| formula | system | functional | remark | result |
|---|---|---|---|---|
| β-Si₃N₄(101̄0) terminated by 4.5 NH₂ and 4.5 NH per nm², after substitution of 1.5 NH₂ per nm² by F | reaction NH2(surface) + HF(g) → F(surface) + NH3(g), A = 1.32 nm² per surface cell | HSE06//r2SCAN+rVV10 | not checked against measurements | mean ΔE_rxn from zero up to this coverage -1.15 eV; mean energy change of the reaction on going from 0.8 nm⁻² to this coverage -1.14 eV |
| I/Si(100), coverage 8.5 I nm⁻², adsorbed on the clean p(2×2) buckled-dimer reconstruction | reaction 1/2 I2(g) → I(surface), A = 1.18 nm² per surface cell | rev-vdW-DF2//r2SCAN+rVV10 | r2SCAN+rVV10 missed its lab check on metals; a rebuilt layer, which a real surface needn't reach | mean ΔE_rxn from zero up to this coverage -1.33 eV; mean energy change of the reaction on going from 6.8 nm⁻² to this coverage 0.34 eV |
| Ru(101̄0) surface carrying 13.1 adsorbed nitrogen atoms per nm², with no termination before adsorption | reaction N(g) → N(surface), A = 0.92 nm² per surface cell | r2SCAN+rVV10 | this method missed its lab check; a rebuilt layer, which a real surface needn't reach; r2SCAN+rVV10's magnetism here may be an artefact | mean ΔE_rxn from zero up to this coverage -5.15 eV |
| F-for-H exchanged 4H-SiC(0001̄) (1.0 per nm²) starting from one H on every top C | reaction H(surface) + HF(g) → F(surface) + H2(g), A = 0.98 nm² per surface cell | r2SCAN+rVV10 | this method missed its lab check on metals; on the hexagonally stacked one of this polytype's two terraces | mean ΔE_rxn from zero up to this coverage 1.38 eV |
| initially bare Pd(111), after adsorbing 7.6 Br per nm² | reaction 1/2 Br2(g) → Br(surface), 0.79 nm² cell | rev-vdW-DF2//r2SCAN+rVV10 | r2SCAN+rVV10 missed its lab check; a rebuilt layer, which a real surface needn't reach; its electronic state is in doubt; r2SCAN+rVV10's magnetism here may be an artefact | mean ΔE_rxn from zero up to this coverage -1.35 eV; mean energy change of the reaction on going from 5.1 nm⁻² to this coverage -0.45 eV |
| Co(0001) surface carrying 4.8 adsorbed hydrogen atoms per nm², with no termination before adsorption | reaction H(g) → H(surface), A = 0.63 nm² per surface cell | r2SCAN+rVV10 | this method missed its lab check | mean ΔE_rxn from zero up to this coverage -2.96 eV |
| clean rutile SnO₂(110) surface after O → 2 F exchange at 4.7 O sites per nm² | reaction O(surface) + 2 HF(g) → 2 F(surface) + H2O(g), A = 1.29 nm² per surface cell | rev-vdW-DF2//r2SCAN+rVV10 | not checked against measurements; sensitive to the slab's thickness | mean ΔE_rxn from zero up to this coverage -1.47 eV; mean energy change of the reaction on going from 3.1 nm⁻² to this coverage -1.13 eV |
| Ge(100)-(2×1):H (one H per dimer atom) with 1.6 O per nm² adsorbed | reaction 1/2 O2(g) → O(surface), A = 1.28 nm² per surface cell | rev-vdW-DF2//r2SCAN+rVV10 | r2SCAN+rVV10 missed its lab check on metals; a rebuilt layer, which a real surface needn't reach | mean ΔE_rxn from zero up to this coverage -2.53 eV; mean energy change of the reaction on going from 0.8 nm⁻² to this coverage -2.61 eV |
| initially bare α-Al2O3(1-102), after replacing 1.6 O per nm² by 2 Cl each | reaction O(surface) + 2 HCl(g) → 2 Cl(surface) + H2O(g), 1.22 nm² cell | rev-vdW-DF2//r2SCAN+rVV10 | not checked against measurements; a rebuilt layer, which a real surface needn't reach | mean ΔE_rxn from zero up to this coverage -1.20 eV; mean energy change of the reaction on going from 0.8 nm⁻² to this coverage -1.38 eV |
| initially bare W(110), after adsorbing 4.7 S per nm² | reaction S(g) → S(surface), 0.85 nm² cell | rev-vdW-DF2//r2SCAN+rVV10 | r2SCAN+rVV10 missed its lab check | mean ΔE_rxn from zero up to this coverage -6.29 eV |
| initially bare tetragonal SrTiO3(001), SrO-ended, after replacing 0.8 O per nm² by 2 Cl each | reaction O(surface) + 2 HCl(g) → 2 Cl(surface) + H2O(g), 1.21 nm² cell | HSE06//r2SCAN+rVV10 | not checked against measurements | mean ΔE_rxn from zero up to this coverage -3.56 eV |
| GaN(101̄0) with one F on each top Ga and one H on each top N, after 4.1 N per nm² are each replaced by 3 F | reaction N(surface) + 3/2 F2(g) → 3 F(surface) + 1/2 N2(g), A = 0.99 nm² per surface cell | rev-vdW-DF2//r2SCAN+rVV10 | not checked against measurements | mean ΔE_rxn from zero up to this coverage -8.60 eV |
| diamond(100)-(2×1), with one H on each dimer atom, after replacing 7.9 H per nm² by Cl | reaction H(surface) + 1/2 Cl2(g) → Cl(surface) + 1/2 H2(g), A = 1.01 nm² per surface cell | r2SCAN+rVV10 | this method missed its lab check on metals | mean ΔE_rxn from zero up to this coverage -0.23 eV |
| (100) surface of Si₀.₅Ge₀.₅, reconstructed p(2×2) with buckled dimers and initially bare, after adsorbing 13.1 H per square nanometre | reaction H(g) → H(surface), A = 1.23 nm² per surface cell | RPBE//r2SCAN+rVV10 | r2SCAN+rVV10 missed its lab check on metals; a rebuilt layer, which a real surface needn't reach; one random arrangement of the alloy | mean ΔE_rxn from zero up to this coverage -2.54 eV |
| hydroxylated monoclinic ZrO₂(001), with 7.5 bridging OH per nm², after replacing 5.6 OH per nm² by F | reaction OH(surface) + HF(g) → F(surface) + H2O(g), A = 1.07 nm² per surface cell | rev-vdW-DF2//r2SCAN+rVV10 | not checked against measurements | mean ΔE_rxn from zero up to this coverage -0.39 eV; mean energy change of the reaction on going from 3.7 nm⁻² to this coverage -0.29 eV |
| Cl/AlN(101̄0) with 13.0 Cl atoms nm⁻² adsorbed on the originally clean surface | reaction Cl(g) → Cl(surface), A = 0.93 nm² per surface cell | RPBE//r2SCAN+rVV10 | not checked against measurements; a rebuilt layer, which a real surface needn't reach | mean ΔE_rxn from zero up to this coverage -2.26 eV |